{"formula": "La2PdCu3Zn4", "sg": "P-4m2", "case": "Au substituting for Cu (5-fold site), 1 in 12", "xc": "PET-OMat-S (machine-learned potential)", "substitution energy [eV]": -0.84}
{"formula": "hexagonal InGaO3", "sg": "P63/mmc", "case": "Ir substituting for Ga, 1 in 6", "xc": "r2SCAN", "substitution energy [eV]": 6.01}
{"formula": "wadsleyite (Mg₂SiO₄)", "case": "platinum dopant on a silicon site, 1 out of 8", "xc": "LDA", "remark": "doubtful: it includes the strain energy of another functional's geometry", "substitution energy [eV]": 10.85}
{"formula": "Ga5N2PAs2", "sg": "R3m", "case": "Si substituting for As (site 2 of 2), 1 in 8", "xc": "PBEsol", "remark": "doubtful", "substitution energy [eV]": 0.83}
{"formula": "HfRh6Sb", "sg": "P4/mmm", "case": "Ag substituting for Rh (site 2 of 2), 1 in 24", "xc": "HSE06", "remark": "doubtful: it includes the strain energy of another functional's geometry", "substitution energy [eV]": 1.39}
{"formula": "NbRb₂Cl₆", "sg": "No. 225", "case": "sulfur dopant on a chlorine site, 1 out of 24", "xc": "HSE06", "remark": "doubtful: the cells may be in different spin or electronic states, so their differences needn't come from the stated change", "substitution energy [eV]": -0.03}
{"formula": "Cd3ZnS2Se2", "sg": "Cmm2", "case": "Sb substituting for Se, 1 in 8", "xc": "r2SCAN+D4", "substitution energy [eV]": 2.58}
{"formula": "La3BiO6", "sg": "R-3", "case": "S substituting for O (site 2 of 2), 1 in 24", "xc": "r2SCAN", "remark": "doubtful: two programs disagree under PBEsol", "substitution energy [eV]": 1.76}
{"formula": "W2SeTe3", "sg": "P-3m1", "case": "P substituting for Se, 1 in 8", "xc": "rVV10", "remark": "doubtful", "substitution energy [eV]": 0.90}
{"formula": "ZnCdMg₆S₈", "sg": "No. 123", "case": "bismuth dopant on a sulfur site (next to 6 Mg), 1 out of 16", "xc": "PBEsol", "substitution energy [eV]": 4.64}
{"formula": "AlCo₂Si₂", "sg": "No. 164", "case": "iron dopant on a cobalt site, 1 out of 18", "xc": "optB86b-vdW", "remark": "doubtful: it includes the strain energy of another functional's geometry", "substitution energy [eV]": 0.46}
{"formula": "Al₂In₅NP₆", "sg": "No. 1", "case": "carbon dopant on a phosphorus site (site 3 of 6), 1 out of 12", "xc": "HSE06", "remark": "doubtful", "substitution energy [eV]": 3.35}
{"formula": "InIr₂W", "sg": "No. 123", "case": "aluminum dopant on an indium site, 1 out of 8", "xc": "r2SCAN", "substitution energy [eV]": -1.07}
{"formula": "Fe5Si", "sg": "P-3m1", "case": "Al substituting for Si, 1 in 6", "xc": "r2SCAN", "remark": "doubtful: it includes the strain energy of another functional's geometry", "substitution energy [eV]": 0.12}
{"formula": "Fe3Al2Ge", "sg": "P63/mmc", "case": "Ru substituting for Fe, 1 in 18", "xc": "MACE-MPA-0 (machine-learned potential)", "substitution energy [eV]": -0.03}
{"formula": "InGa5BAs7", "sg": "R3m", "case": "Sn substituting for In, 1 in 4", "xc": "HSE06", "remark": "doubtful: it includes the strain energy of another functional's geometry", "substitution energy [eV]": 0.68}
{"formula": "CuPd₅Mg₄", "sg": "No. 123", "case": "silver dopant on a palladium site (next to 4 Cu, 4 Mg and 6 Pd), 1 out of 20", "xc": "vdW-DF2", "substitution energy [eV]": 0.83}
{"formula": "Al₄Ag", "sg": "No. 12", "case": "germanium dopant on an aluminum site, 1 out of 24", "xc": "r2SCAN", "substitution energy [eV]": 0.58}
{"formula": "tetragonal WBaO₄", "case": "bismuth dopant on a tungsten site, 1 out of 4", "xc": "PBEsol", "substitution energy [eV]": 8.78}
{"formula": "BaAu2Sn", "sg": "R-3m", "case": "Cd substituting for Au, 1 in 16", "xc": "r2SCAN+SOC", "remark": "doubtful: it includes the strain energy of another functional's geometry", "substitution energy [eV]": 0.42}
{"formula": "In₄Se₃S", "sg": "No. 44", "case": "arsenic dopant on a selenium site (site 1 of 3), 1 out of 12", "xc": "r2SCAN+D3(BJ)", "substitution energy [eV]": 1.86}
{"formula": "SiTe", "sg": "No. 166", "case": "nickel dopant on a silicon site, 1 out of 14", "xc": "r2SCAN+rVV10", "substitution energy [eV]": 0.10}
{"formula": "W₃NbSe₆Te₂", "sg": "No. 156", "case": "bismuth dopant on a tellurium site (site 1 of 2), 1 out of 6", "xc": "r2SCAN", "remark": "doubtful: it includes the strain energy of another functional's geometry", "substitution energy [eV]": 1.68}
{"formula": "ZrCaSi₂O₇", "sg": "No. 5", "case": "gallium dopant on a silicon site, 1 out of 6", "xc": "HSE06", "substitution energy [eV]": 5.87}